Computed values

At the r²SCAN+rVV10 level, C10H8Cl2F4Hg2O2 [P-1, No. 2] shows a mean Bader charge on mercury atoms of 0.75 e, a mean Bader charge on hydrogen atoms of 0.05 e, a mean Bader charge on carbon atoms of 0.42 e, a mean Bader charge on oxygen atoms of -1.20 e, a mean Bader charge on chlorine atoms of -0.51 e and a mean Bader charge on fluorine atoms of -0.68 e. According to r2SCAN, Y4Ge2N [I4/mmm] has a mean Bader charge on yttrium atoms of 1.66 e, a mean Bader charge on germanium atoms of -2.31 e and a mean Bader charge on nitrogen atoms of -2.01 e. At the r2SCAN level, Rh2In3 [P-3m1, No. 164] shows a mean Bader charge on rhodium atoms of -0.82 e and a mean Bader charge on indium atoms of 0.54 e. At the r2SCAN level, CaFe2O4-type BaGd2O4 shows a mean Bader charge on barium atoms of 1.51 e, a mean Bader charge on gadolinium atoms of 2.10 e and a mean Bader charge on oxygen atoms of -1.43 e. At the r2SCAN level, TaNb14Mo [P4/mmm, No. 123] shows a mean Bader charge on tantalum atoms of -0.21 e, a mean Bader charge on niobium atoms of 0.07 e and a mean Bader charge on molybdenum atoms of -0.73 e. According to r2SCAN, Y10Ge3Sb3 [P-62m] has a mean Bader charge on yttrium atoms of 1.34 e, a mean Bader charge on germanium atoms of -2.27 e and a mean Bader charge on antimony atoms of -2.12 e. According to r²SCAN+rVV10, Cs4Pa3USe12 [Im-3m, No. 229] has a mean Bader charge on cesium atoms of 0.81 e, a mean Bader charge on protactinium atoms of 2.17 e, a mean Bader charge on uranium atoms of 2.01 e and a mean Bader charge on selenium atoms of -0.98 e. At the r2SCAN level, Zn2In3 [P63/mmc, No. 194] shows a mean Bader charge on zinc atoms of -0.22 e and a mean Bader charge on indium atoms of 0.14 e. At the r2SCAN level, La12Ru6Bi [Im-3, No. 204] shows a mean Bader charge on lanthanum atoms of 0.94 e, a mean Bader charge on ruthenium atoms of -1.51 e and a mean Bader charge on bismuth atoms of -1.64 e. At the r²SCAN+rVV10 level, La10Sb3Te3 [P-62m] shows a mean Bader charge on lanthanum atoms of 1.00 e, a mean Bader charge on antimony atoms of -1.76 e and a mean Bader charge on tellurium atoms of -1.50 e. According to r²SCAN+U, Sr3Ca5Mn4Fe4O24 [Cm, No. 8] has a mean Bader charge on strontium atoms of 1.61 e, a mean Bader charge on calcium atoms of 1.62 e, a mean Bader charge on manganese atoms of 2.00 e, a mean Bader charge on iron atoms of 1.97 e and a mean Bader charge on oxygen atoms of -1.20 e. At the r²SCAN+rVV10 level, BeSnF4 [P21/m] shows a mean Bader charge on beryllium atoms of 1.78 e, a mean Bader charge on tin atoms of 1.67 e and a mean Bader charge on fluorine atoms of -0.86 e. According to r²SCAN+rVV10, Sr3InN [Pm-3m, No. 221] has a mean Bader charge on strontium atoms of 1.31 e, a mean Bader charge on indium atoms of -1.90 e and a mean Bader charge on nitrogen atoms of -2.02 e. According to r2SCAN, V8Os [I4/mmm, No. 139] has a mean Bader charge on vanadium atoms of 0.23 e and a mean Bader charge on osmium atoms of -1.84 e. According to r2SCAN, Mg2Rh6N [Fm-3m, No. 225] has a mean Bader charge on magnesium atoms of 1.62 e, a mean Bader charge on rhodium atoms of -0.38 e and a mean Bader charge on nitrogen atoms of -0.95 e. According to r²SCAN+rVV10, K2CaYbSb2 [P-4m2, No. 115] has a mean Bader charge on potassium atoms of 0.76 e, a mean Bader charge on calcium atoms of 1.35 e, a mean Bader charge on ytterbium atoms of 1.25 e and a mean Bader charge on antimony atoms of -2.06 e. According to r2SCAN, Sr4Rh2HfO9 [P321, No. 150] has a mean Bader charge on strontium atoms of 1.62 e, a mean Bader charge on rhodium atoms of 1.21 e, a mean Bader charge on hafnium atoms of 2.52 e and a mean Bader charge on oxygen atoms of -1.27 e. At the r²SCAN+rVV10 level, C28H26N4NiO10 [P-1, No. 2] shows a mean Bader charge on nitrogen atoms of -1.33 e, a mean Bader charge on hydrogen atoms of 0.24 e, a mean Bader charge on nickel atoms of 1.33 e, a mean Bader charge on carbon atoms of 0.37 e and a mean Bader charge on oxygen atoms of -1.24 e. According to r²SCAN+U, Li2Cu2(SO4)3 [C2/c, No. 15] has a mean Bader charge on lithium atoms of 0.92 e, a mean Bader charge on copper atoms of 1.40 e, a mean Bader charge on sulfur atoms of 4.10 e and a mean Bader charge on oxygen atoms of -1.41 e. At the r2SCAN level, BaCu2Sn2 [P4/nmm, No. 129] shows a mean Bader charge on barium atoms of 1.24 e, a mean Bader charge on copper atoms of -0.36 e and a mean Bader charge on tin atoms of -0.26 e. According to r2SCAN, Y3Cu4B4C3 [I4/mmm, No. 139] has a mean Bader charge on yttrium atoms of 1.88 e, a mean Bader charge on copper atoms of 0.00 e, a mean Bader charge on boron atoms of 0.44 e and a mean Bader charge on carbon atoms of -2.45 e. At the r²SCAN+rVV10 level, C8H14O8 [P-1, No. 2] shows a mean Bader charge on carbon atoms of 0.80 e, a mean Bader charge on hydrogen atoms of 0.24 e and a mean Bader charge on oxygen atoms of -1.22 e. At the r²SCAN+rVV10 level, CsRbNaBi [P63mc, No. 186] shows a mean Bader charge on cesium atoms of 0.60 e, a mean Bader charge on rubidium atoms of 0.68 e, a mean Bader charge on sodium atoms of 0.74 e and a mean Bader charge on bismuth atoms of -2.02 e. At the r2SCAN level, NaLa(SO4)2 [P-1, No. 2] shows a mean Bader charge on sodium atoms of 0.92 e, a mean Bader charge on lanthanum atoms of 2.34 e, a mean Bader charge on sulfur atoms of 4.08 e and a mean Bader charge on oxygen atoms of -1.43 e.